DFT results

K3Zr(SO4)F5·H2O (space group No. 14), (011) face, H-terminated, with K2F2 (out of K2O2F3), F (out of FH), O, a half layer of Zr2H2, F, K, H (out of FH), O2F (out of K2O2F3), FH and O beneath by r2SCAN → surface energy 0.32 J m⁻²
alpha-BeCl2 (space group No. 72), gallium-for-beryllium substitution (Ga_Be) by HSE06 → trap level E_t − E_v (+/0) 3.74 eV, trap depth E_c − E_t (+/0) 4.11 eV, trap level E_t − E_v (0/-) 4.17 eV, trap depth E_c − E_t (0/-) 3.68 eV, trap level E_t − E_v (-/3-) 7.79 eV, trap depth E_c − E_t (-/3-) 0.07 eV
BiSbS3 (space group No. 62), (103) face, S-terminated, with S, S, BiSb (out of BiSbS) and BiSbS beneath, from the bulk band edges by r²SCAN+rVV10 → EA 4.11 eV
PrSbTe (space group No. 129), (100) face, terminated by a half layer of PrSbTe, with PrSbTe beneath by r²SCAN+rVV10 → mean in-plane tensile surface stress 0.8 N/m
Mo5As4 (space group No. 87), (100) face, As-terminated, with Mo beneath by r2SCAN → surface energy 1.44 J m⁻²
MgSnAsP (space group I212121), Sb on Sn's site by HSE06 → trap level E_t − E_v (+/0) 1.46 eV, trap depth E_c − E_t (+/0) 0.25 eV
MgHg3Te4 (space group No. 215), nickel-for-magnesium substitution (Ni_Mg), under the most favorable growth conditions for the defect by r²SCAN+rVV10 with HSE06 band edges → energy of formation for net charge +3 with the electron chemical potential at the VBM 1.48 eV, energy of formation for net charge +2 with the electron chemical potential at the VBM 0.95 eV, energy of formation for net charge +1 with the electron chemical potential at the VBM 0.62 eV, energy of formation for net charge 0 with the electron chemical potential at the VBM 0.64 eV, energy of formation for net charge -1 with the electron chemical potential at the VBM 1.38 eV, energy of formation for net charge -2 with the electron chemical potential at the VBM 2.58 eV
Sr2CaSn5 (space group No. 63), (001) face, terminated by a half layer of Sn, with CaSn3 beneath by r2SCAN → work function φ 4.12 eV
perovskite YGaO3 (space group No. 62), yttrium-on-gallium antisite (Y_Ga) by r²SCAN with HSE06 band edges → trap level E_t − E_v (+/0) 0.81 eV, trap depth E_c − E_t (+/0) 5.00 eV
Ti0.5V0.5Au4 (space group I4/m), random alloy by r2SCAN → mean abs. μ_spin in Ti spheres 0.10 Bohr magnetons, mean abs. μ_spin in V spheres 2.32 Bohr magnetons
InS (space group No. 58), (110) face, S-terminated, with S and In beneath, from the bulk band edges by HSE06 → EA 4.04 eV
Ca2Sb2O7 (space group No. 74), silicon-for-antimony substitution (Si_Sb), Wyckoff position 4d (0.25, 0.25, 0.75) by HSE06 (remark: further charges may be stable) → trap level E_t − E_v (+/0) 0.49 eV, trap depth E_c − E_t (+/0) 3.29 eV, trap level E_t − E_v (0/-) 1.02 eV, trap depth E_c − E_t (0/-) 2.76 eV
La2CrO6 (space group No. 15), (001) face, LaO-terminated, with O beneath, from the bulk band edges by HSE06 → valence band maximum below the vacuum level 6.06 eV
monoclinic Cu2SiS3, interstitial copper (Cu_i), under the most favorable growth conditions for the defect by r²SCAN with HSE06 band edges → midgap formation energy 1.78 eV
MgGeAs2 (space group I-42d), (101) surface, ending in half a plane of As over Mg, from the bulk band edges by r2SCAN → valence band maximum below the vacuum level 4.66 eV
diamond-cubic Ge (space group No. 227), substitutional potassium dopant (K_Ge), under the most favorable growth conditions for the defect by r²SCAN with HSE06 band edges (remark: further charges may be stable) → energy of formation for net charge 0 with the electron chemical potential at the VBM 4.19 eV, energy of formation for net charge -1 with the electron chemical potential at the VBM 4.20 eV, energy of formation for net charge -2 with the electron chemical potential at the VBM 4.89 eV, energy of formation for net charge -3 with the electron chemical potential at the VBM 5.70 eV